Simulation summary

r2SCAN solubility by mass action in a pair-diffusion simulation gives 30 nm of Si with 1×10²¹ cm⁻³ P on 1×10¹⁸ cm⁻³ B, after 0.012 s at 1250 °C with 0.4 times the interstitials an active dopant concentration at the surface of 30.8 10¹⁹ cm⁻³. VASP (PBE) predicts that Ge with an initial P concentration of 2×10²⁰ cm⁻³ to a depth of 30 nm and a bulk Ga concentration of 1×10¹⁷ cm⁻³ after 10000 s of diffusion at 550 °C has an active dopant concentration at the surface of 3.21 10¹⁹ cm⁻³.